First-principles data

DFT-r2SCAN run on Pt (space group Fm3̄m), fully relaxed (001)[100] shear deformation (remark: a lower, probably false magnetic state was set aside) finished: strain normal to the plane (at 1.4% shear strain) = 0.1 %, strain normal to the plane (at 2.4% shear strain) = 0.3 %, strain normal to the plane (at 3% shear strain) = 0.4 %, strain normal to the plane (at 3.5% shear strain) = 0.5 %, strain normal to the plane (at 4.4% shear strain) = 0.8 %, strain normal to the plane (at 4.7% shear strain) = 0.9 %
r2SCAN+rVV10 with HSE06 band edges run on wurtzite CdS, boron at the sulfur position finished: zero phonon line (electron capture at charge +3) = 1.36 eV, relaxation energy (electron capture at charge +3) = 1.21 eV, mean phonon energy (electron capture at charge +3) = 5 meV, lower bound on the Huang Rhys factor (electron capture at charge +3) = 262.7, classical barrier to nonradiative capture (electron capture at charge +3) = 0.00 eV
DFT-r2SCAN run on intermetallic RhAl (space group Pm3̄m), freestanding 0.42 nm thick membrane with (110) surface orientation, made, 2 ML, T = 300 K, I ∥ [001] (remark: not checked against measurements) finished: ballistic conductance per width = 4.76 G₀/nm, ballistic conductance per cross-sectional area = 0.876 ×10¹⁵ S/m², ratio to the bulk's ballistic conductance per area = 1.87, ratio to the bulk's conductivity (at the same constant relaxation time) = 1.22
PBEsol ΔSCF on r2SCAN+rVV10 geometries run on (111) surface of iridium with 25% of its fcc hollows occupied by oxygen in a 2×2 superstructure, Zr atom (bonded to 3 N and 5 C, and to O of the surface) of intact adsorbed ZrCp(NMe2)3, adsorption density 0.98 nm⁻² (remark: its lab check passed, but had no case like this; its calibration, in a metal, may not carry over; less sure for a transition metal in a compound) finished: core-level Zr 3d5/2 binding energy (from the Fermi level, calibrated to one measured line) = 180.14 eV
rev-vdW-DF2 run on chain-C6 adsorbed on Si-terminated tetragonal MoSi2(112), chain-C6: a chain of bare carbon atoms (remark: this method missed its lab check) finished: formation energy (against CH4(g) and H2(g)) = 9.84 eV
PBE0-D3(BJ) on r2SCAN+rVV10 geometries run on vitreous Hf₂Si₂O₅N₂, reaction Hf-N + HF → Hf-F + H-N of one molecule with one Hf-N bond, at one 2.33 Å bond picked for a low transition state, with the attacked Hf bonded to 3 N and 2 O, and the leaving N to 2 Si and 2 Hf at angles of 85°, 87° and 141° to the bond (remark: a learned potential made the glass) finished: theoretical gap of the cell at Γ (before the molecule comes) = 4.85 eV
DLPNO-CCSD(T)/CBS//B3LYP-D4 plus ωB97M-V/SMD solvation run on the aqueous reaction H2O + H4O4Si2 (SMILES O[Si]1(O)O[SiH2]O1) → Si(OH)3(OSiH2OH), undissociated molecules at 1 mol/L in pure water, no explicit solvent (remark: checked against only a few measurements) finished: Gibbs energy of reaction at 25 °C = -84.0 kJ/mol
PBEsol on HSE06 geometries run on diamond cubic Si (space group Fd3̄m), tellurium at a substitutional site, charge +1, spin 1/2, about Td symmetry, nucleus: Si with 3 Si at 2.34 Å and 1 Te at 2.65 Å, with the most spin, mean of 4 alike (remark: probably depends on the cell's size; sensitive to the k-mesh) finished: net spin on the atom (in its Voronoi cell) = 0.072 electrons
B3LYP-D4/C-PCM with no outer waters run on [Ru(C₃H₁₀N₂)(H₂O)₄]³⁺(aq), octahedral, doublet, ligand bound by 2 amine N; ligand, in any protonation state: 1,3-diaminopropane finished: highest harmonic wavenumber = 3793 cm-1
DFT-HSE06 run on 4H-SiC (space group P63mc), B on C's site next to B on C's site, 4H polytype, charge -1, spin 1/2, on the quasi-cubic site of C and the quasi-cubic site of C, about Cs symmetry, nucleus: Si with 3 C at 1.88 to 1.91 Å and 1 B at 1.96 Å, 1.96 Å from the atom with the most spin, mean of 2 alike finished: net spin on the atom (in its Voronoi cell) = 0.063 electrons, net s spin on the atom (in its PAW sphere) = 0.007 electrons, net p spin on the atom (in its PAW sphere) = 0.032 electrons, net d spin on the atom (in its PAW sphere) = 0.008 electrons
a collision-limit estimate on ωB97M-V//PBE0-D3(BJ) run on gas-phase reaction TaF4(OtBu) → TaF4 + OtBu (remark: not checked against measurements) finished: log10 of an upper bound on the high-pressure rate constant in s⁻¹ (200 °C) = -30.5, log10 of an upper bound on the high-pressure rate constant in s⁻¹ (300 °C) = -21.7, log10 of an upper bound on the high-pressure rate constant in s⁻¹ (400 °C) = -15.5
rev-vdW-DF2 run on reaction of adsorbed AlH₃I with adsorbed TiI₃ to give adsorbed TiHI₃ and adsorbed AlH₂I on Al-terminated γ-TiAl(110) (remark: the saddle is only one stage's, and another may be higher; DFT didn't follow the whole path) finished: Al-H distance in the transition state (breaking bond) = 2.70 Å, H-Ti distance in the transition state (forming bond) = 2.02 Å, magnitude of the transition state's imaginary frequency (rigid slab) = 242 cm-1, net Bader charge on the adsorbate in the transition state = -2.79 e, zero-point correction to the forward barrier = -0.07 eV